Relaxed structures from a DFT study of O3 adsorbed on hydroxylated α-Al2O3(0001), with 5.1 terminal OH and 5.1 bridging OH per nm²

They can include metastable forms and reference structures, such as a clean host or a free molecule. Learned potentials proposed many of the starting structures, and made any amorphous part.

A slab (Al56H28O101), relaxed in r2SCAN+rVV10 with the first 56 atoms held:
185
Lattice="12.5758 0 0 -6.2879 10.891 0 0 0 29" pbc="T T F"
H 12.078 0.426 5.001
H 7.579 1.984 5.002
H 3.086 3.545 5.004
H -1.402 5.098 5.001
H 6.686 6.653 5.001
H 2.189 8.203 5
H -2.3 9.76 5
O 7.993 1.371 5.608
O 3.509 2.935 5.607
O -0.982 4.489 5.608
O 7.103 6.043 5.608
O 2.608 7.595 5.608
O -1.886 9.149 5.608
O 6.199 10.703 5.608
H 1.772 1.181 7.071
H 9.855 2.739 7.071
H 5.361 4.297 7.069
H 0.868 5.855 7.068
H -3.622 7.409 7.069
H 4.464 8.963 7.069
H -0.028 10.52 7.068
Al 7.934 1.521 7.303
Al 3.443 3.078 7.303
Al -1.048 4.633 7.303
Al 7.036 6.189 7.303
Al 2.545 7.744 7.303
Al -1.947 9.3 7.302
Al 6.138 10.855 7.303
O 1.209 1.086 7.858
O 9.293 2.642 7.858
O 4.803 4.198 7.859
O 0.311 5.755 7.858
O -4.18 7.31 7.858
O 3.904 8.866 7.857
O -0.588 10.422 7.856
O 10.981 0.625 8.012
O 3.784 1.529 8.037
O 6.489 2.181 8.012
O -0.707 3.085 8.038
O 1.997 3.737 8.011
O 7.378 4.64 8.038
O -2.493 5.293 8.012
O 2.887 6.196 8.038
O 5.591 6.848 8.012
O -1.605 7.752 8.038
O 1.1 8.405 8.012
O 6.479 9.307 8.038
O -3.392 9.96 8.012
O 1.988 10.864 8.038
Al 5.336 1.127 8.858
Al 0.845 2.683 8.858
Al 8.929 4.239 8.858
Al 4.438 5.795 8.858
Al -0.054 7.351 8.858
Al -4.545 8.906 8.858
Al 3.539 10.462 8.858
Al 2.732 0.521 9.203
Al 10.817 2.077 9.202
Al 6.324 3.633 9.201
Al 1.834 5.188 9.203
Al -2.657 6.744 9.202
Al 5.426 8.3 9.203
Al 0.936 9.855 9.203
O 4.305 0.078 10.097
O 6.747 0.547 10.13
O 9.606 0.964 10.142
O -0.187 1.635 10.095
O 2.255 2.105 10.127
O 5.116 2.518 10.138
O 7.896 3.191 10.097
O 10.337 3.661 10.126
O 0.626 4.077 10.138
O 3.405 4.748 10.097
O 5.846 5.217 10.126
O 8.708 5.632 10.14
O -1.085 6.302 10.1
O 1.356 6.773 10.131
O 4.216 7.188 10.141
O 6.999 7.859 10.098
O -3.135 8.326 10.128
O -0.273 8.743 10.141
O 2.507 9.415 10.101
O 4.949 9.884 10.129
O -4.764 10.297 10.138
Al 12.564 0.005 10.954
Al 8.067 1.562 10.954
Al 3.578 3.117 10.954
Al -0.91 4.671 10.953
Al 7.167 6.228 10.952
Al 2.68 7.782 10.958
Al -1.812 9.337 10.952
Al 5.404 1.03 11.46
Al 0.917 2.589 11.465
Al 8.996 4.147 11.456
Al 4.502 5.699 11.463
Al 0.02 7.249 11.467
Al -4.478 8.81 11.461
Al 3.608 10.365 11.461
O 8.361 0.072 12.287
O 11.219 0.492 12.286
O 1.086 0.949 12.306
O 3.867 1.625 12.272
O 6.729 2.041 12.29
O 9.168 2.514 12.316
O -0.631 3.189 12.259
O 2.234 3.599 12.292
O 4.68 4.062 12.304
O 7.459 4.738 12.271
O -2.256 5.156 12.289
O 0.193 5.622 12.329
O 2.967 6.293 12.283
O 5.829 6.712 12.286
O 8.271 7.179 12.319
O -1.521 7.849 12.278
O 1.34 8.271 12.294
O 3.781 8.739 12.322
O 6.562 9.408 12.279
O -3.151 9.821 12.286
O -0.708 10.293 12.323
Al 2.654 0.516 13.211
Al 10.747 2.079 13.186
Al 6.243 3.628 13.207
Al -2.734 6.738 13.217
Al 5.353 8.296 13.221
Al 0.86 9.852 13.223
Al 1.767 5.171 13.265
Al -0.844 4.576 13.548
Al 7.233 6.131 13.549
Al 8.142 1.468 13.558
Al 3.637 3.024 13.55
Al 2.748 7.689 13.555
Al -1.744 9.242 13.551
Al -6.229 10.816 13.558
O 6.99 0.418 14.424
O 9.707 1.07 14.381
O 2.479 1.949 14.388
O 5.194 2.614 14.374
O -2.005 3.522 14.397
O 0.675 4.159 14.388
O 6.08 5.074 14.394
O 8.784 5.727 14.379
O 1.594 6.645 14.415
O 4.296 7.284 14.379
O -2.897 8.19 14.405
O -0.193 8.842 14.386
O 5.195 9.755 14.404
O -4.683 10.386 14.38
O -0.273 1.536 14.553
O 7.772 3.06 14.564
O 3.276 4.602 14.559
O -1.217 6.173 14.564
O 6.869 7.719 14.566
O 2.393 9.29 14.582
O -2.109 10.831 14.555
Al 5.526 1.068 15.107
Al 9.126 4.183 15.112
Al 4.622 5.724 15.102
Al 0.145 7.291 15.119
Al -4.347 8.838 15.115
Al 3.756 10.413 15.119
H 11.609 1.484 15.229
Al 1.119 2.679 15.232
H 7.197 2.97 15.341
H -2.669 10.729 15.342
H 2.791 4.334 15.417
H -1.777 6.074 15.352
H 6.316 7.594 15.356
H 1.819 9.184 15.359
O 2.063 3.503 16.556
O 5.373 1.238 16.801
O 9.084 4.327 16.81
O 4.669 5.911 16.799
O 0.088 7.42 16.819
O -4.396 8.977 16.813
O 3.777 10.614 16.817
O 0.989 1.23 16.933
O -0.425 2.818 16.882
H 2.788 2.994 16.94
H 5.73 0.619 17.436
H 9.507 3.705 17.399
H 5.15 5.32 17.377
H 0.567 6.818 17.388
H -3.976 8.351 17.402
H 4.137 9.947 17.402
O 0.036 1.817 17.544

A slab (Al56H28O101), relaxed in r2SCAN+rVV10 with the first 56 atoms held:
185
Lattice="12.5758 0 0 -6.2879 10.891 0 0 0 29" pbc="T T F"
H 12.078 0.426 5.001
H 7.579 1.984 5.002
H 3.086 3.545 5.004
H -1.402 5.098 5.001
H 6.686 6.653 5.001
H 2.189 8.203 5
H -2.3 9.76 5
O 7.993 1.371 5.608
O 3.509 2.935 5.607
O -0.982 4.489 5.608
O 7.103 6.043 5.608
O 2.608 7.595 5.608
O -1.886 9.149 5.608
O 6.199 10.703 5.608
H 1.772 1.181 7.071
H 9.855 2.739 7.071
H 5.361 4.297 7.069
H 0.868 5.855 7.068
H -3.622 7.409 7.069
H 4.464 8.963 7.069
H -0.028 10.52 7.068
Al 7.934 1.521 7.303
Al 3.443 3.078 7.303
Al -1.048 4.633 7.303
Al 7.036 6.189 7.303
Al 2.545 7.744 7.303
Al -1.947 9.3 7.302
Al 6.138 10.855 7.303
O 1.209 1.086 7.858
O 9.293 2.642 7.858
O 4.803 4.198 7.859
O 0.311 5.755 7.858
O -4.18 7.31 7.858
O 3.904 8.866 7.857
O -0.588 10.422 7.856
O 10.981 0.625 8.012
O 3.784 1.529 8.037
O 6.489 2.181 8.012
O -0.707 3.085 8.038
O 1.997 3.737 8.011
O 7.378 4.64 8.038
O -2.493 5.293 8.012
O 2.887 6.196 8.038
O 5.591 6.848 8.012
O -1.605 7.752 8.038
O 1.1 8.405 8.012
O 6.479 9.307 8.038
O -3.392 9.96 8.012
O 1.988 10.864 8.038
Al 5.336 1.127 8.858
Al 0.845 2.683 8.858
Al 8.929 4.239 8.858
Al 4.438 5.795 8.858
Al -0.054 7.351 8.858
Al -4.545 8.906 8.858
Al 3.539 10.462 8.858
Al 2.732 0.519 9.204
Al 10.817 2.079 9.203
Al 6.325 3.634 9.2
Al 1.83 5.189 9.201
Al -2.656 6.743 9.205
Al 5.429 8.298 9.204
Al 0.934 9.855 9.201
O 4.305 0.08 10.101
O 6.747 0.55 10.129
O 9.608 0.962 10.142
O -0.188 1.632 10.1
O 2.255 2.102 10.13
O 5.114 2.521 10.142
O 7.896 3.192 10.096
O 10.339 3.658 10.127
O 0.624 4.07 10.134
O 3.404 4.748 10.097
O 5.846 5.218 10.127
O 8.709 5.632 10.137
O -1.087 6.304 10.096
O 1.356 6.777 10.122
O 4.217 7.191 10.14
O 7.001 7.856 10.105
O -3.138 8.327 10.13
O -0.274 8.748 10.139
O 2.507 9.418 10.1
O 4.949 9.882 10.132
O -4.764 10.298 10.14
Al 12.565 0 10.95
Al 8.07 1.565 10.947
Al 3.573 3.118 10.952
Al -0.913 4.673 10.963
Al 7.178 6.225 10.96
Al 2.674 7.784 10.95
Al -1.813 9.333 10.959
Al 5.401 1.033 11.456
Al 0.908 2.591 11.46
Al 9.003 4.15 11.463
Al 4.507 5.703 11.454
Al 0.005 7.254 11.462
Al -4.464 8.789 11.477
Al 3.605 10.368 11.459
O 8.357 0.074 12.287
O 11.215 0.486 12.298
O 1.087 0.958 12.321
O 3.87 1.632 12.285
O 6.725 2.049 12.287
O 9.17 2.509 12.313
O -0.621 3.186 12.282
O 2.24 3.597 12.287
O 4.676 4.071 12.316
O 7.452 4.746 12.26
O -2.263 5.142 12.289
O 0.205 5.61 12.271
O 2.971 6.3 12.267
O 5.828 6.713 12.287
O -1.526 7.867 12.273
O 1.338 8.274 12.289
O 3.778 8.743 12.329
O 6.564 9.404 12.281
O -3.156 9.828 12.294
O -0.713 10.305 12.323
O 8.291 7.169 12.352
Al 2.658 0.517 13.217
Al 10.747 2.086 13.21
Al 6.253 3.646 13.189
Al 1.748 5.188 13.193
Al 5.353 8.284 13.21
Al 0.846 9.857 13.211
Al -2.678 6.702 13.332
Al 8.125 1.494 13.542
Al 2.735 7.685 13.55
Al -6.231 10.802 13.545
Al 3.647 3.027 13.555
Al -0.854 4.629 13.573
Al 7.248 6.13 13.554
Al -1.748 9.238 13.552
O 6.993 0.429 14.418
O 9.667 1.071 14.394
O 2.497 1.974 14.418
O 5.212 2.629 14.389
O -1.989 3.502 14.411
O 0.71 4.177 14.375
O 6.068 5.087 14.4
O 8.738 5.691 14.428
O 1.585 6.631 14.387
O 4.289 7.293 14.383
O -2.902 8.213 14.435
O -0.192 8.85 14.385
O 5.187 9.746 14.406
O -4.69 10.404 14.391
O 7.787 3.123 14.535
O -1.233 6.175 14.466
O -0.316 1.494 14.556
O 3.279 4.618 14.558
O 6.861 7.732 14.561
O 2.381 9.271 14.607
O -2.114 10.847 14.557
Al 0.065 7.229 15.048
Al 5.529 1.069 15.107
Al 1.035 2.629 15.099
Al 4.624 5.743 15.107
Al -4.357 8.852 15.12
Al 3.733 10.399 15.057
H 7.101 3.064 15.219
Al 9.218 4.199 15.218
H 2.675 4.548 15.315
H 1.748 9.141 15.333
H -2.685 10.751 15.336
H 11.726 1.385 15.36
H 6.307 7.626 15.351
H -1.895 5.825 15.87
O -2.435 5.268 16.53
O 5.463 1.199 16.815
O 8.366 1.961 16.811
O 0.898 2.768 16.8
O 4.566 5.901 16.808
O 0.13 7.361 16.768
O -4.453 8.966 16.824
O 3.894 10.691 16.769
O 9.082 3.123 16.876
H -1.8 4.841 17.117
H 0.736 6.81 17.264
H 5.708 0.477 17.393
H 1.289 2.139 17.405
H 4.879 5.229 17.413
H -3.97 8.368 17.393
H 4.069 10.062 17.472
O 8.664 1.121 17.647

A slab (Al56H28O101), relaxed in r2SCAN+rVV10 with the first 56 atoms held:
185
Lattice="12.5758 0 0 -6.2879 10.891 0 0 0 29" pbc="T T F"
H 12.078 0.426 5.001
H 7.579 1.984 5.002
H 3.086 3.545 5.004
H -1.402 5.098 5.001
H 6.686 6.653 5.001
H 2.189 8.203 5
H -2.3 9.76 5
O 7.993 1.371 5.608
O 3.509 2.935 5.607
O -0.982 4.489 5.608
O 7.103 6.043 5.608
O 2.608 7.595 5.608
O -1.886 9.149 5.608
O 6.199 10.703 5.608
H 1.772 1.181 7.071
H 9.855 2.739 7.071
H 5.361 4.297 7.069
H 0.868 5.855 7.068
H -3.622 7.409 7.069
H 4.464 8.963 7.069
H -0.028 10.52 7.068
Al 7.934 1.521 7.303
Al 3.443 3.078 7.303
Al -1.048 4.633 7.303
Al 7.036 6.189 7.303
Al 2.545 7.744 7.303
Al -1.947 9.3 7.302
Al 6.138 10.855 7.303
O 1.209 1.086 7.858
O 9.293 2.642 7.858
O 4.803 4.198 7.859
O 0.311 5.755 7.858
O -4.18 7.31 7.858
O 3.904 8.866 7.857
O -0.588 10.422 7.856
O 10.981 0.625 8.012
O 3.784 1.529 8.037
O 6.489 2.181 8.012
O -0.707 3.085 8.038
O 1.997 3.737 8.011
O 7.378 4.64 8.038
O -2.493 5.293 8.012
O 2.887 6.196 8.038
O 5.591 6.848 8.012
O -1.605 7.752 8.038
O 1.1 8.405 8.012
O 6.479 9.307 8.038
O -3.392 9.96 8.012
O 1.988 10.864 8.038
Al 5.336 1.127 8.858
Al 0.845 2.683 8.858
Al 8.929 4.239 8.858
Al 4.438 5.795 8.858
Al -0.054 7.351 8.858
Al -4.545 8.906 8.858
Al 3.539 10.462 8.858
Al 2.732 0.521 9.202
Al 10.817 2.077 9.202
Al 6.324 3.633 9.201
Al 1.834 5.189 9.203
Al -2.657 6.744 9.202
Al 5.426 8.3 9.203
Al 0.936 9.855 9.204
O 4.305 0.078 10.096
O 6.747 0.547 10.129
O 9.605 0.964 10.142
O -0.188 1.636 10.095
O 2.255 2.105 10.127
O 5.116 2.518 10.138
O 7.896 3.192 10.097
O 10.337 3.663 10.127
O 0.626 4.077 10.138
O 3.406 4.747 10.097
O 5.847 5.217 10.127
O 8.708 5.632 10.141
O -1.085 6.302 10.1
O 1.356 6.773 10.131
O 4.217 7.189 10.141
O 6.998 7.859 10.098
O -3.136 8.325 10.127
O -0.273 8.743 10.141
O 2.508 9.415 10.102
O 4.949 9.884 10.129
O -4.765 10.297 10.137
Al 12.563 0.006 10.952
Al 8.066 1.562 10.952
Al 3.578 3.117 10.954
Al -0.91 4.672 10.955
Al 7.167 6.229 10.954
Al 2.68 7.781 10.96
Al -1.812 9.337 10.951
Al 5.404 1.03 11.46
Al 0.916 2.59 11.464
Al 8.996 4.148 11.457
Al 4.504 5.698 11.464
Al 0.021 7.251 11.469
Al -4.479 8.81 11.461
Al 3.607 10.364 11.463
O 8.359 0.07 12.289
O 11.218 0.492 12.285
O 1.085 0.95 12.303
O 3.867 1.625 12.272
O 6.728 2.039 12.289
O 9.168 2.515 12.314
O -0.632 3.191 12.26
O 2.234 3.599 12.29
O 4.681 4.062 12.307
O 7.459 4.739 12.273
O -2.256 5.158 12.293
O 0.191 5.623 12.33
O 2.969 6.293 12.281
O 5.83 6.712 12.288
O 8.27 7.179 12.319
O -1.523 7.849 12.275
O 1.342 8.272 12.296
O 3.783 8.739 12.327
O 6.56 9.407 12.279
O -3.153 9.821 12.283
O -0.708 10.293 12.322
Al 2.653 0.515 13.208
Al 10.746 2.081 13.184
Al 6.245 3.627 13.211
Al -2.737 6.741 13.215
Al 5.356 8.296 13.227
Al 0.858 9.851 13.227
Al 1.767 5.171 13.26
Al -1.746 9.24 13.548
Al 8.139 1.468 13.553
Al 3.637 3.022 13.55
Al -0.845 4.582 13.554
Al 7.235 6.13 13.553
Al 2.753 7.686 13.557
Al -6.231 10.817 13.554
O 6.99 0.42 14.429
O 9.702 1.07 14.374
O 2.479 1.948 14.387
O 5.193 2.613 14.379
O -2.003 3.523 14.401
O 0.675 4.157 14.386
O 6.082 5.075 14.398
O 8.789 5.724 14.382
O 1.594 6.641 14.406
O 4.3 7.278 14.382
O -2.901 8.19 14.403
O -0.197 8.843 14.38
O 5.197 9.758 14.41
O -4.686 10.388 14.372
O -0.275 1.537 14.549
O -2.113 10.827 14.549
O 7.767 3.063 14.55
O 3.272 4.6 14.554
O -1.209 6.181 14.586
O 6.872 7.72 14.571
O 2.397 9.283 14.599
Al 5.519 1.063 15.107
Al 9.124 4.176 15.112
Al 4.621 5.716 15.107
Al 0.158 7.301 15.124
Al -4.345 8.843 15.12
Al 3.759 10.414 15.123
H 11.608 1.479 15.226
Al 1.117 2.676 15.227
H 7.206 2.969 15.337
H -1.806 6.112 15.349
H -2.664 10.715 15.341
H 2.787 4.345 15.409
H 6.319 7.589 15.36
H 1.845 9.13 15.384
O 2.041 3.492 16.565
O 5.353 1.209 16.802
O 9.027 4.225 16.812
O 4.628 5.84 16.808
O 0.216 7.512 16.815
O -4.263 8.896 16.817
O 3.93 10.548 16.82
O 0.969 1.197 16.923
O -0.43 2.801 16.89
H 2.772 2.996 16.953
H 9.578 0.076 17.393
H 5.588 0.523 17.426
H 9.616 3.762 17.404
H 5.174 5.297 17.375
H 0.709 6.92 17.382
H -4.839 9.424 17.367
O 0.015 1.785 17.541
